Computed values

BEEF-vdW on rescaled rev-vdW-DF2 geometries run on O-substituted CoAl(110) (one Al replaced in the terminating Al/Co plane), O relaxes off the site (remark: the same calculation in rev-vdW-DF2 missed its lab check on pure metals; metastable, as the impurity lies lower away from the site) finished: substitution energy ΔE_sub (O reservoir: H2O gas minus H2, Al reservoir: solid Al) = 2.46 eV, E_segr from a like site at 4.1 Å depth to this site (negative if exothermic) = -2.13 eV
r²SCAN+rVV10 on rescaled rev-vdW-DF2 geometries run on Si-terminated PtSi(011) slab with Zn substituted at one Si site 3.1 Å below the surface, axes b < a < c (remark: the same calculation in rev-vdW-DF2 missed its lab check on pure metals) finished: substitution energy of Zn for Si relative to bulk Zn and bulk Si = -0.13 eV, E_segr from a like site at 5.1 Å depth to this site (negative if exothermic) = 0.08 eV
RPBE on rescaled rev-vdW-DF2 geometries run on Al-terminated Al3Ta(110) slab with S substituted at one Al site 5.3 Å below the surface (remark: the same calculation in rev-vdW-DF2 missed its lab check on pure metals) finished: substitution energy ΔE_sub (S reservoir: H2S gas minus H2, Al reservoir: solid Al) = 2.14 eV
rev-vdW-DF2 run on O in place of one Ni atom 0.3 Å below the Ni/Si-terminated NiSi(111) surface, axes b < a < c, O relaxes off the site (remark: this method missed its lab check on pure metals) finished: ΔE_subst with H2O(g) → O + H2(g) as the O source and ferromagnetic Ni(s) as the Ni sink = 0.29 eV
BEEF-vdW on rescaled rev-vdW-DF2 geometries run on F in place of one Mo atom 1.4 Å below the Mo(100) surface, F relaxes off the site (remark: the same calculation in rev-vdW-DF2 missed its lab check on pure metals; metastable, as a structure with a displaced host atom lies over 1 eV lower) finished: substitution energy ΔE_sub (F source: HF gas minus 0.5 H2, Mo sink: solid Mo) = 3.55 eV, E_segr from a like site at 4.6 Å depth to this site (negative if exothermic) = -0.64 eV
RPBE on rescaled rev-vdW-DF2 geometries run on Ag in place of one Ir atom 0.7 Å below the stepped Ir(211) surface (remark: the same calculation in rev-vdW-DF2 missed its lab check on pure metals) finished: substitution energy of Ag for Ir relative to bulk Ag and bulk Ir = 0.26 eV, E_segr from a like site at 4.6 Å depth to this site (negative if exothermic) = -1.38 eV
r²SCAN+rVV10 on rescaled rev-vdW-DF2 geometries run on substitutional Mg at the Ta site 1.2 Å below the Si-terminated TaSi2(10-12) surface, Mg relaxes off the site (remark: the same calculation in rev-vdW-DF2 missed its lab check on pure metals) finished: substitution energy of Mg for Ta relative to bulk Mg and bulk Ta = 1.06 eV, E_segr from a like site at 4.2 Å depth to this site (negative if exothermic) = -1.99 eV
rev-vdW-DF2 run on single Ti-for-Si substitution 5.1 Å deep in the Si/Ti-terminated Ti5Si3(0001) slab (remark: this method missed its lab check on pure metals) finished: substitution energy of Ti for Si relative to bulk Ti and bulk Si = 3.00 eV
r²SCAN+rVV10 on rescaled rev-vdW-DF2 geometries run on Br in place of one Si atom 4.5 Å below the Si-terminated CoSi2(111) surface (remark: the same calculation in rev-vdW-DF2 missed its lab check on pure metals; the thin clean slab is slightly more stable with its upper planes slid) finished: substitution energy ΔE_sub (Br source: HBr gas minus 0.5 H2, Si sink: solid Si) = 3.68 eV, E_segr from a like site at 6.1 Å depth to this site (negative if exothermic) = -0.02 eV
rev-vdW-DF2 run on Cl substituting for one Ru atom at a depth of 3.0 Å in Ru(10-10) (remark: this method missed its lab check on pure metals) finished: substitution energy ΔE_sub (Cl source: HCl gas minus 0.5 H2, Ru sink: solid Ru) = 4.37 eV, E_segr from a like site at 4.6 Å depth to this site (negative if exothermic) = 0.02 eV
rev-vdW-DF2 run on substitutional Ga at a top-layer Si site of the Si-terminated tetragonal WSi2(112) surface (remark: this method missed its lab check on pure metals) finished: substitutional impurity formation energy (μ_Ga set by gaseous GaH3 minus 3/2 H2, μ_Si by bulk solid Si) = -1.83 eV, E_segr from a like site at 4.4 Å depth to this site (negative if exothermic) = -0.98 eV
rev-vdW-DF2 run on W in place of one Co atom 0.1 Å below the Co/Si-terminated CoSi(100) surface (remark: this method missed its lab check on pure metals; the clean slab may be magnetic) finished: W-on-Co substitutional formation energy E_form with chemical potentials from the elemental solids (Co ferromagnetic) = 2.15 eV
r²SCAN+rVV10 on rescaled rev-vdW-DF2 geometries run on one In atom in Pd(100) (substitutional site, top surface layer) (remark: the same calculation in rev-vdW-DF2 missed its lab check on pure metals) finished: substitutional impurity formation energy (μ_In set by gaseous InH3 minus 3/2 H2, μ_Pd by bulk solid Pd) = -4.41 eV, E_segr from a like site at 3.9 Å depth to this site (negative if exothermic) = -0.22 eV
RPBE on rescaled rev-vdW-DF2 geometries run on substitutional N at the Zr site 4.3 Å below the Si-terminated ZrSi2(021) surface, axes c < a < b, N relaxes off the site (remark: the same calculation in rev-vdW-DF2 missed its lab check on pure metals) finished: substitutional impurity formation energy (μ_N set by gaseous NH3 minus 3/2 H2, μ_Zr by bulk solid Zr) = 4.34 eV, E_segr from a like site at 4.6 Å depth to this site (negative if exothermic) = -0.44 eV
BEEF-vdW on rescaled rev-vdW-DF2 geometries run on γ-TiAl(110) slab with one Mg-for-Al substitution 2.7 Å from its Al-terminated surface, indices of the four-atom cell (remark: the same calculation in rev-vdW-DF2 missed its lab check on pure metals) finished: substitution energy of Mg for Al relative to bulk Mg and bulk Al = 1.31 eV, E_segr from a like site at 5.5 Å depth to this site (negative if exothermic) = -0.06 eV
r²SCAN+rVV10 on rescaled rev-vdW-DF2 geometries run on As-substituted TiSi(210) (one Si replaced in the terminating Si/Ti plane), axes b < c < a (remark: the same calculation in rev-vdW-DF2 missed its lab check on pure metals) finished: substitutional impurity formation energy (μ_As set by gaseous AsH3 minus 3/2 H2, μ_Si by bulk solid Si) = -1.76 eV, E_segr from a like site at 5.0 Å depth to this site (negative if exothermic) = -1.33 eV